Compound; Space group; System; Method; Result
MgCu5 intermetallic; #65; on the lattice of MgNi5; HSE; DOS within ~0.2 eV of EF 0.240 states/eV per atom
Dy2AsO2; #139; -; mBEEF; "DOS within ~0.2 eV of EF 0.567 states/eV per atom; spin polarisation near the Fermi level -73.37 %; maximum site-projected spin moment 4.630 Bohr magnetons"
Hf3Ru2Ni intermetallic; #123; on the lattice of Hf3Ru2Ir; HISS+SOC; DOS within ~0.2 eV of EF 0.439 states/eV per atom
SnSTe; P-3m1; -; HSE; DOS within ~0.2 eV of EF 0.191 states/eV per atom
Ta2Ru; P-3m1; -; HSE12; DOS within ~0.2 eV of EF 0.219 states/eV per atom
ordered Zr0.5Ti0.5Te2; #10; +2.4% biaxial strain in the (100) plane, other dimensions held; DFT-LDA; "DOS within ~0.2 eV of EF 0.358 states/eV per atom; strain energy 10.16 meV per atom; average in-plane normal stress (+ tensile, − compressive) 2.444 GPa"
Au3In intermetallic; #25; on the lattice of Au3Ag; GGA-PBEsol; "DOS within ~0.2 eV of EF 0.322 states/eV per atom; mean Fermi velocity ⟨vF⟩ 9.491 10⁵ m/s; isotropically averaged Drude plasma energy 7.531 eV; directionally averaged resistivity–mean free path product 9.970 10⁻¹⁶ Ω m²"
C49 titanium disilicide; #63; +2% biaxial strain in the (100) plane, other dimensions held; r²SCAN; "DOS within ~0.2 eV of EF 0.255 states/eV per atom; strain energy 10.80 meV per atom; average in-plane normal stress (+ tensile, − compressive) 5.857 GPa"
V2Rh3 intermetallic; #71; at 4 GPa; vdW-DF-cx; DOS within ~0.2 eV of EF 1.052 states/eV per atom
yttrium gold arsenide (YAu2As2); #164; -; GGA-PBEsol; "DOS within ~0.2 eV of EF 0.275 states/eV per atom; second-order elastic constant C11 174.7 GPa; second-order elastic constant C12 86.58 GPa; second-order elastic constant C13 57.03 GPa; second-order elastic constant C33 134.4 GPa; second-order elastic constant C44 -2.81 GPa"
MnGa intermetallic; #198; at 15 GPa; SOGGA; "DOS within ~0.2 eV of EF 0.796 states/eV per atom; spin polarisation near the Fermi level -13.64 %; maximum site-projected spin moment 1.666 Bohr magnetons"
Cu3ZnAl2 intermetallic; #123; -; r²SCAN; "DOS within ~0.2 eV of EF 0.190 states/eV per atom; isotropically averaged Drude plasma energy 7.077 eV; in-plane Drude plasma frequency 7.344 eV; unscreened plasma frequency along c 6.511 eV; directionally averaged resistivity–mean free path product 11.50 10⁻¹⁶ Ω m²; basal-plane ρλ 10.63 10⁻¹⁶ Ω m²"
ordered Sn0.3Si0.7; #119; -1.5% biaxial strain in the (001) plane, other dimensions held; HSE12s; "DOS within ~0.2 eV of EF 0.087 states/eV per atom; strain energy 6.323 meV per atom; average in-plane normal stress (+ tensile, − compressive) -2.905 GPa"
ordered Ta0.25Nb0.75; #10; on the lattice of TaMo3; DFT-LDA; DOS within ~0.2 eV of EF 1.265 states/eV per atom
Pt3Zn intermetallic; #187; -; HSE; "DOS within ~0.2 eV of EF 0.622 states/eV per atom; mean Fermi velocity ⟨vF⟩ 6.124 10⁵ m/s"
gold germanide (AuGe); #194; -; AM05; "DOS within ~0.2 eV of EF 0.327 states/eV per atom; mean Fermi velocity ⟨vF⟩ 10.76 10⁵ m/s; isotropically averaged Drude plasma energy 7.469 eV; in-plane Drude plasma frequency 7.629 eV; unscreened plasma frequency along c 7.138 eV; directionally averaged resistivity–mean free path product 9.928 10⁻¹⁶ Ω m²"